At the DFT-HSE06 level, the (11-20) surface of ZrV3C4 (R-3m) (4.5 Å film) (remark: doubtful: it includes the strain energy of another functional's geometry) shows a surface energy per unit area of 3.20 J m⁻².
At the PET-OMat-S (machine-learned potential) level, GaTi3N(100) surface (#127) (film thickness 5.7 Å) shows a surface energy per unit area of 1.92 J m⁻².
At the DFT-HSE06 level, the (10-10) surface of NaAcPo2 (R-3m) (8.3 Å film) shows a surface energy per unit area of 0.59 J m⁻².
At the WC level, the (010) surface of Pt5NiGe3 (Amm2) (11.5 Å film) (remark: doubtful: it includes the strain energy of another functional's geometry) shows a surface energy per unit area of 1.53 J m⁻².
At the MACE-MPA-0 (machine-learned potential) level, La2MgCa(110) surface (#99) (film thickness 13.0 Å) shows a surface energy per unit area of 0.60 J m⁻².
At the DFT-r2SCAN level, AgSr5O6(010) surface (#12) (film thickness 10.5 Å) shows a surface energy per unit area of 1.22 J m⁻².
At the HISS+SOC level, ZnNiHfMg(110) surface (#216) (film thickness 6.7 Å) (remark: doubtful: it includes the strain energy of another functional's geometry) shows a surface energy per unit area of 1.57 J m⁻².
At the DFT-r2SCAN level, the (0001) surface of Pt2Ag (P-3m1) (14.0 Å film) shows a surface energy per unit area of 1.15 J m⁻².
According to WC, CoSi(100) surface (#14) (film thickness 7.6 Å) (remark: doubtful: it includes the strain energy of another functional's geometry) has a surface energy per unit area of 2.68 J m⁻².
At the MACE-MPA-0 (machine-learned potential) level, CoY3(100) surface (#62) (film thickness 6.9 Å) shows a surface energy per unit area of 0.90 J m⁻².
According to r2SCAN+SOC, the (100) surface of In2PAs (Pmn21) (8.5 Å film) (remark: doubtful: it includes the strain energy of another functional's geometry) has a surface energy per unit area of 0.65 J m⁻².
According to HISS, AlCu2Ta(110) surface (#99) (film thickness 6.0 Å) (remark: doubtful: it includes the strain energy of another functional's geometry) has a surface energy per unit area of 2.15 J m⁻².
According to DFT (LDA), GaInS2(010) surface (#11) (film thickness 11.0 Å) (remark: doubtful: it includes the strain energy of another functional's geometry) has a surface energy per unit area of 0.42 J m⁻².
At the DFT-PBEsol level, HfB(001) surface (#63) (film thickness 8.0 Å) shows a surface energy per unit area of 2.96 J m⁻².
At the WC level, NiRh4(0001) surface (#166) (film thickness 10.7 Å) (remark: doubtful: it includes the strain energy of another functional's geometry) shows a surface energy per unit area of 2.58 J m⁻².
At the DFT-r2SCAN level, Hf3N(11-20) surface (#182) (film thickness 8.3 Å) shows a surface energy per unit area of 2.79 J m⁻².